DFT results

missing silicon atom on the C11b MoSi2(103) surface terminated by both molybdenum and silicon, ideal bulk-truncated surface | r2SCAN + transition-state theory with r2SCAN vibrations (remark: this method missed its lab check on pure metals' adatoms; may include the magnetism of the slab's underside; uses lower magnetic states in which it wasn't relaxed; this ideal face wouldn't be stable in equilibrium) | log10 of the [010]-direction defect diffusion coefficient in cm²/s at 300 °C -10.7
iridium monosilicide in Pnma, orthorhombic, Ir-site vacancy | RPBE + transition-state theory with r2SCAN vibrations (remark: the same calculation in r2SCAN missed its lab check on diffusion in compounds; the perfect crystal would probably distort at 0 K; a lower path may exist; the crystal distorts easily, so it may depend on the cell; an unusually small prefactor, for which the harmonic approximation is untested) | log₁₀ of the defect's own diffusivity parallel to c (cm²/s, not multiplied by defect concentration) at 300 °C -27.8
Si adatom on Ni/Si-terminated δ-Ni2Si(001), most stable bulk-truncated termination | PBEsol + transition-state theory with r2SCAN vibrations (remark: the same calculation in r2SCAN missed its lab check on pure metals' adatoms; its lowest form is Si on Ni's site plus Ni adatom; this ideal face wouldn't be stable in equilibrium) | log10 of the [010]-direction defect diffusion coefficient in cm²/s at 300 °C -7.8 | log10 of the mass-transfer surface diffusivity δ_s·D_s in cm^3/s along [010] at 100 °C, stoichiometric composition -29.5 | log10 of the mass-transfer surface diffusivity δ_s·D_s in cm^3/s along [010] at 300 °C, stoichiometric composition -22.8 | log10 of the mass-transfer surface diffusivity δ_s·D_s in cm^3/s along [010] at 400 °C, stoichiometric composition -20.9
Pt-site vacancy on the Si-terminated (110) surface of I4/mmm Pt2Si, most stable bulk-truncated termination | PBEsol + transition-state theory with r2SCAN vibrations (remark: the same calculation in r2SCAN missed its lab check on pure metals' adatoms; may not be converged with the cell's size) | log10 of the single-defect diffusivity transverse to [-110] in cm² s⁻¹ at 300 °C -13.5 | log10 of the surface mass-transport diffusivity δD (cm³/s) at 100 °C across [-110], stoichiometric crystal -35.5 | log10 of the surface mass-transport diffusivity δD (cm³/s) at 300 °C across [-110], stoichiometric crystal -26.6 | log10 of the surface mass-transport diffusivity δD (cm³/s) at 400 °C across [-110], stoichiometric crystal -24.2